Computed values

DFT-r2SCAN predicts that an O atom (bonded to 2 In, 1 Ga and 1 Zn; 3.82 Å from the defect) at interstitial H (charge +1; as a hydroxyl; nearest metals Zn at 2.6 Å, In at 2.6 Å, In at 2.7 Å, Ga at 3.3 Å and Ga at 3.6 Å) in amorphous InGaZnO4 of low density (4.75 g/cm³) (remark: not checked against measurements; a learned potential made the glass; includes a lasting rearrangement of the glass; without the cell's charged background, about 0.2 eV higher per unit of positive charge; with the core hole its sign may differ) has an initial-state O 1s core-level shift (CLS) from the mean O binding energy in the defect-free film of 0.35 eV and an initial-state O 1s core-level shift (CLS) from the same atom's binding energy in the pristine structure of 0.12 eV.